Simulation summary

compound  space group  system  method  result
NbO2  P42/mnm  on the lattice of VO2  WC  average DOS within approximately ±0.2 eV of the Fermi level 0.501 states/eV per atom
NiRu2Zn  P4/mmm  -  DFT (PBEsol)  average DOS within approximately ±0.2 eV of the Fermi level 1.288 states/eV per atom; avg. Fermi velocity vF 3.109 10⁵ m/s; GH 55.97 GPa; aggregate Young's modulus Y (VRH) 155.9 GPa; elastic stiffness coefficient c11 333.9 GPa; elastic stiffness coefficient c12 208.5 GPa
YBi  Fm-3m  on the lattice of YSb  DFT-LDA  average DOS within approximately ±0.2 eV of the Fermi level 0.145 states/eV per atom
IrPtGeSi  Pm  -3% biaxial strain in the (001) plane  BLYP  average DOS within approximately ±0.2 eV of the Fermi level 0.159 states/eV per atom
Sn5Ge3  Cm  -  DFT-LDA  average DOS within approximately ±0.2 eV of the Fermi level 0.085 states/eV per atom
AuIn₄  I4/mmm  lattice parameters set to CuIn₄ values  DFT (r2SCAN)  average DOS within approximately ±0.2 eV of the Fermi level 0.355 states/eV per atom
HfZrN₂  R-3m  -2.25% equibiaxial strain in (0001), other strain components zero  DFT (PBEsol)  average DOS within approximately ±0.2 eV of the Fermi level 0.290 states/eV per atom; avg. Fermi velocity vF 8.823 10⁵ m/s; E(ε) − E(0) 25.23 meV/atom; average in-plane stress (σxx + σyy)/2 (tensile > 0) -16.13 GPa
AuNiO₂  P-4m2  +1.2% strain applied along the [110] axis  WC  average DOS within approximately ±0.2 eV of the Fermi level 0.683 states/eV per atom
TaVRu2  P4/mmm  -2.25% biaxial strain in the (001) plane, other dimensions held  DFT (r2SCAN)  average DOS within approximately ±0.2 eV of the Fermi level 0.774 states/eV per atom; avg. Fermi velocity vF 4.192 10⁵ m/s; E(ε) − E(0) 29.47 meV/atom; average in-plane stress (σxx + σyy)/2 (tensile > 0) -15.19 GPa
WMo3N4  P-3m1  -  TPSS  average DOS within approximately ±0.2 eV of the Fermi level 0.362 states/eV per atom
In₂NP  R-3m  -  DFT-LDA  average DOS within approximately ±0.2 eV of the Fermi level 0.283 states/eV per atom; avg. Fermi velocity vF 7.188 10⁵ m/s
Ta₂NbW₂C₅  R-3m  at p = 7.5 GPa  DFT (PBEsol)  average DOS within approximately ±0.2 eV of the Fermi level 0.314 states/eV per atom